First-principles data

the aqueous cleavage of the Si-Cl bond of Si(SiH3)3-Cl (a cluster model of silicon after a halogen's etch) by OH⁻, 6 further explicit waters, etchant at 1 mol/L, direct path with no adduct by ωB97M-V/C-PCM//B3LYP-D4 (remark: this method missed its lab check; rough, as its top isn't a saddle) -> largest free energy barrier at 25 °C measured from the reactants or any preceding minimum 32.0 kJ/mol, common logarithm of the transition-state theory (TST) rate per bond per second in 1 molar etchant at 25 °C 7.2
splitting of Si(CH3)(OH)2–CH3 (a cluster mimicking low-k organosilica) at the Si–C bond by F⁻ in water, 3 additional explicit solvent waters, etchant standard state 1 mol/L, alternative (non-minimum) pathway, dissociative by PBE0-D3(BJ)/SMD//B3LYP-D4 (remark: this method missed its lab check; rough, as a constrained structure stands in for a saddle) -> largest free energy barrier at 25 °C measured from the reactants or any preceding minimum 195.2 kJ/mol